Calculated properties

- bare Co(0001), surface Co atom (bonded to 9 Co, and to N of the adsorbate; 0.1 Å above the adsorbate-free surface's top heavy atom) beside intact adsorbed aniline, coverage 1.19 per nm²: PBEsol ΔSCF on r2SCAN+rVV10 geometries (remark: its lab check passed, but had no case like this; its calibration, in a metal, may not carry over; about the mean of a spin-split line) binding energy Eb of the cobalt 2p3/2 level with respect to the Fermi energy after calibration to one experimental line 778.21 eV